First-principles data

Crystal & Space group & Method & Plasma energy of the free electrons [eV] \\
\hline
GaThN & P4/nmm & r²SCAN+rVV10, from the optical spectrum & 5.10 \\
BaSr3Pd & Pm-3m, no. 221 & r²SCAN, from the optical spectrum & 2.65 \\
Mg5Pd & P4/mmm & r²SCAN, from the optical spectrum & 6.62 \\
Ca2Pd2Hg & Immm, no. 71 & r²SCAN, from the optical spectrum & 5.24 \\